In₆WO₁₂ (R3̄) by HSE06, of the electrons alone, at long wavelengths => Δn 0.051, index of refraction (n) 2.110
InGaSnO5 (P2/m), (10-2) surface by r²SCAN => γ_surf 0.99 J/m²
ZnIn2SnO6 (R3) by r²SCAN+rVV10 => K0 183 GPa
MgZr₃Pd₁₂ (P4/mmm), (114) surface plane by r²SCAN => γ_surf 1.75 J/m²
beta-digallium triselenide by a model fitted to full electron-phonon transport (PBEsol, on bands fitted to HSE06's, with spin-orbit coupling) => peak directionally averaged thermoelectric power factor for holes, predicted by a model fit to full matrix elements 5.4 μW/(cm K²), maximum n-type power factor (direction-averaged, from a model fitted to full matrix elements) 5.9 μW/(cm K²)
CaCuCd₂ (Cmcm), (010) surface plane by r²SCAN => work function φ 2.91 eV
SrNdPt₄ (F4̄3m) by r²SCAN (remark: 4f moments left out) => magnetic moment 0.00 μ_B/atom
Y₂CuGe (Amm2) by r²SCAN => enthalpy of formation -0.66 eV per atom
BaSrZnP₂ (Cmc2₁) by r²SCAN+rVV10 => magnetic moment 0.00 μ_B/atom
Rh₅Pt₂ (C2/m), spin-orbit: if heavy by the Boltzmann equation for a metal (r²SCAN, scaled by Ziman's formula, with PBEsol's spin-orbit correction) => Ziman resistivity ρe-ph at T = 77 K (r²SCAN plus SOC correction, if any) 1.58 μΩ cm
ZnTiNb₂O₈ (P2), (101̄) surface plane by r²SCAN+rVV10 => γ_surf 1.33 J/m²
CsCl-type ScAu, (111) surface plane by r²SCAN => work function φ 3.24 eV
MgCdZn2O4 (I-42m) by perturbation theory (r²SCAN) => optical dielectric constant (AMSET input) 4.2
Cu₂NiO₃ (Pmmn) by r²SCAN+U => D_calc 6.61 g/cc, formation energy with respect to competing phases 32 meV/atom
La₁₀Bi₈O₂₇ (P1) by r²SCAN (remark: without LO-TO splitting) => highest optical phonon frequency at Γ 692 cm-1
Heusler ScCu2Ga (Fm-3m) by phonons alone in r²SCAN, at 300 K => r2SCAN electron mean free path at 300 K 8.1 nm